Computed values

## bare Cu(111) versus methylated amorphous SiO₂ (SiOCH model) with 2.8 Si-CH₃ per nm² and 1.4 OH per nm², initial uptake of bis(cyclopentadienyl)ruthenium after the inhibitor aniline (100 Pa; a full layer wherever it stays), precursor partial pressure 10 Pa
transition-state theory on rev-vdW-DF2//r²SCAN+rVV10 (no better than guessing on published processes) results
remark: this method missed its lab check on sticking probabilities; first steps on ideal surfaces, not a film's selectivity; one patch of a glass that a learned potential made; the slab may have a lower form; this approach missed its lab check on selectivity; uptake on Cu(111) is rough; uptake on SiOCH is rough
log10[uptake rate on Cu(111) / uptake rate on SiOCH] at 150 °C: 14.1
log10[uptake rate on Cu(111) / uptake rate on SiOCH] at 250 °C: 10.6
log10[uptake rate on Cu(111) / uptake rate on SiOCH] at 350 °C: 8.5